Ba2NiO4 in I4/mmm by r2SCAN+U => rms displacement at 298 K (Ba, c) 0.074 Å, rms displacement at 298 K (Ba, perpendicular to c) 0.078 Å, rms displacement at 298 K (Ni, c) 0.071 Å, rms displacement at 298 K (Ni, perpendicular to c) 0.064 Å, rms displacement at 298 K (O, c) 0.093 Å, rms displacement at 298 K (O, perpendicular to c) 0.089 Å